Computed values

Q: What does r²SCAN give for Ta6 V1 W1 (space group I4/mmm)?
A: The 5d orbital population per Ta atom (occupied states) is 4.0, the barycentre of the filled part of the Ta 5d band referenced to the Fermi energy is -1.88 eV, the 3d orbital population per V atom (occupied states) is 3.8, the barycentre of the filled part of the V 3d band referenced to the Fermi energy is -1.52 eV, the 5d orbital population per W atom (occupied states) is 5.1 and the barycentre of the filled part of the W 5d band referenced to the Fermi energy is -2.01 eV.

Q: What does r2SCAN+rVV10 give for Ca2 Mn1 Sb2 (space group Cmc21)?
A: The 3d orbital population per Mn atom (occupied states) is 5.5, the band center ε_3d − E_VBM of occupied Mn states is -3.16 eV, the 5s orbital population per Sb atom (occupied states) is 1.8, the band center ε_5s − E_VBM of occupied Sb states is -8.79 eV, the 5p orbital population per Sb atom (occupied states) is 4.8 and the band center ε_5p − E_VBM of occupied Sb states is -1.81 eV.

Task: estimate the r²SCAN result for La2Al2Si (space group Cmcm).
Answer: 3p orbital population per Si atom (occupied states) 3.0 and barycentre of the filled part of the Si 3p band referenced to the Fermi energy -2.23 eV

Q: What does r²SCAN give for Y2FePtC (space group P4/mmm)?
A: The 2p orbital population per C atom (occupied states) is 3.5 and the barycentre of the filled part of the C 2p band referenced to the Fermi energy is -2.93 eV.

Q: What does r2SCAN+rVV10 give for AgCN4H4 (space group P-1)?
A: The 1s orbital population per H atom (occupied states) is 0.6 and the band center ε_1s − E_VBM of occupied H states is -6.55 eV.

Task: estimate the r²SCAN result for Heusler Co2MnSb (space group Fm-3m).
Answer: 5p orbital population per Sb atom (occupied states) 3.8 and barycentre of the filled part of the Sb 5p band referenced to the Fermi energy -5.29 eV

Task: estimate the r²SCAN result for Hf1 N4 Nb1 Ti2 (space group P2/m).
Answer: 2p orbital population per N atom (occupied states) 4.2 and barycentre of the filled part of the N 2p band referenced to the Fermi energy -5.75 eV

Task: estimate the r2SCAN+rVV10 result for Br3 Cl1 Tc1 (space group Cc).
Answer: 4d orbital population per Tc atom (occupied states) 5.3, band center ε_4d − E_VBM of occupied Tc states -2.88 eV, 4p orbital population per Br atom (occupied states) 5.2, band center ε_4p − E_VBM of occupied Br states -2.38 eV, 3p orbital population per Cl atom (occupied states) 5.3 and band center ε_3p − E_VBM of occupied Cl states -2.31 eV

Q: What does r2SCAN+rVV10 give for Hg1 Rb2 Se8 U3 (space group P1)?
A: The 4p orbital population per Rb atom (occupied states) is 6.0, the band center ε_4p − E_VBM of occupied Rb states is -11.01 eV, the 5d orbital population per Hg atom (occupied states) is 10, the band center ε_5d − E_VBM of occupied Hg states is -5.57 eV, the 6d orbital population per U atom (occupied states) is 2.5 and the 5f orbital population per U atom (occupied states) is 2.8.

Task: estimate the r²SCAN result for Ga2 S2 Se2 Zn1 (space group P1).
Answer: 3d orbital population per Zn atom (occupied states) 10, band center ε_3d − E_VBM of occupied Zn states -6.27 eV, 4s orbital population per Ga atom (occupied states) 1.0, band center ε_4s − E_VBM of occupied Ga states -7.31 eV, 4p orbital population per Ga atom (occupied states) 1.7 and 4p orbital population per Se atom (occupied states) 4.6

Task: estimate the r²SCAN result for Mg1 Sn1 Sr1 (space group P4/nmm).
Answer: 5s orbital population per Sn atom (occupied states) 1.7, barycentre of the filled part of the Sn 5s band referenced to the Fermi energy -7.43 eV, 5p orbital population per Sn atom (occupied states) 4.5 and barycentre of the filled part of the Sn 5p band referenced to the Fermi energy -2.01 eV

Task: estimate the r²SCAN result for Fe3 Mn1 Te4 (space group Cm).
Answer: 5p orbital population per Te atom (occupied states) 4.7 and band center ε_5p − E_VBM of occupied Te states -3.08 eV